Task: estimate the WC result for trigonal La₂Au₃Zn₆ (P31m).
Answer: DOS near EF (about ±0.4 eV) 0.593 states/eV per atom

Q: What does HSE12s give for tetragonal Mg₂YPd₃ (P4/mmm)?
A: The DOS near EF (about ±0.4 eV) is 0.370 states/eV per atom.

Task: estimate the DFT-r2SCAN result for orthorhombic YPdAl.
Answer: DOS near EF (about ±0.4 eV) 0.477 states/eV per atom

Task: estimate the DFT-PBEsol result for substitutional lead on the gallium site (PbGa) (5-fold site) in orthorhombic Ca₂Zn₄Ga₃Al (C222) (1 in every 9 substituted).
Answer: DOS near EF (about ±0.4 eV) 0.318 states/eV per atom

Task: estimate the r2SCAN+SOC result for trigonal Ta₃Nb₄C₂N₅ (P3m1).
Answer: DOS near EF (about ±0.4 eV) 0.363 states/eV per atom

Q: What does SOGGA give for tetragonal Sn₃PbSi₂ (I4̄m2)?
A: The DOS near EF (about ±0.4 eV) is 0.146 states/eV per atom.

Task: estimate the r2SCAN+SOC result for Au substituting for Pd (4-fold site) in La2Pd3AgP4 (C222) (1 in 9).
Answer: DOS near EF (about ±0.4 eV) 0.316 states/eV per atom

Task: estimate the SG4 result for CuTi2Si2 (C2/m).
Answer: DOS near EF (about ±0.4 eV) 0.570 states/eV per atom

Q: What does DFT-r2SCAN give for trigonal Ca₂Pd₄InSn (P3̄m1)?
A: The DOS near EF (about ±0.4 eV) is 0.438 states/eV per atom.

Task: estimate the SCAN result for orthorhombic Co₂RhNi₂Al₅ (Amm2).
Answer: DOS near EF (about ±0.4 eV) 0.456 states/eV per atom

Task: estimate the DFT-HSE06 result for substitutional cobalt on the rhodium site (CoRh) (site 2 of 2) in monoclinic RhSi₂ (C2/m) (1 in every 12 substituted).
Answer: DOS near EF (about ±0.4 eV) 0.195 states/eV per atom

Task: estimate the r2SCAN+rVV10 result for CaCu5-type YFe5 (P6/mmm).
Answer: DOS near EF (about ±0.4 eV) 0.754 states/eV per atom, spin polarization P close to the Fermi level -61.25 % and largest local magnetic moment (spin contribution) 2.781 μ_B

Task: estimate the DFT (LDA) result for substitutional iron on the manganese site (FeMn) (12-fold site) in tetragonal Mn₂Ge (I4/mmm) (dopant: Fe, 5%).
Answer: DOS near EF (about ±0.4 eV) 1.061 states/eV per atom, spin polarization P close to the Fermi level 10.56 %, M_tot per cell 36.94 μ_B and largest local magnetic moment (spin contribution) 2.241 μ_B

Task: estimate the r2SCAN+SOC result for orthorhombic Zr₆NbBi (Amm2).
Answer: DOS near EF (about ±0.4 eV) 1.099 states/eV per atom

Q: What does SCAN+rVV10 give for tetragonal HfTa₂Si₂ (P4/mbm)?
A: The DOS near EF (about ±0.4 eV) is 0.262 states/eV per atom.

Task: estimate the WC result for cubic Cr₆GaGe (Pm3̄).
Answer: DOS near EF (about ±0.4 eV) 0.717 states/eV per atom

Task: estimate the DFT-PBEsol result for a neutral interstitial helium atom (Heᵢ) in tetragonal Ru₂PtGa₄ (I4/mmm) (simulation box of 28 atoms).
Answer: DOS near EF (about ±0.4 eV) 0.405 states/eV per atom

Q: What does AM05 give for Fe substituting for Si in Co2HfSi2 (I4/mmm) (1 in 10)?
A: The DOS near EF (about ±0.4 eV) is 0.644 states/eV per atom.

Q: What does rMS-RPBEl give for the neutral niobium vacancy (VNb) in hexagonal Nb₂BGe (P6₃/mmc) (simulation box of 32 atoms)?
A: The DOS near EF (about ±0.4 eV) is 0.443 states/eV per atom.

Q: What does DFT-PBEsol give for Si substituting for Bi (9-fold site) in Ba10Bi4O3 (I4/mmm) (1 in 8)?
A: The DOS near EF (about ±0.4 eV) is 0.427 states/eV per atom.

Q: What does DFT-HSE06 give for substitutional gallium on the gold site (GaAu) (site 4 of 5) in tetragonal Pt₃Au₁₂Ag (P4/mmm) (1 in every 24 substituted)?
A: The DOS near EF (about ±0.4 eV) is 0.224 states/eV per atom.

Q: What does SG4 give for tetragonal La₂Ru₂GeSi (P4mm)?
A: The DOS near EF (about ±0.4 eV) is 0.703 states/eV per atom.

Task: estimate the r2SCAN+rVV10 result for cubic RuAl₁₂ (Im3̄).
Answer: DOS near EF (about ±0.4 eV) 0.256 states/eV per atom

Q: What does DFT-r2SCAN give for a neutral Ti-on-Ga antisite in MgTiGa2 (P4/mmm) (32-atom cell)?
A: The DOS near EF (about ±0.4 eV) is 0.453 states/eV per atom.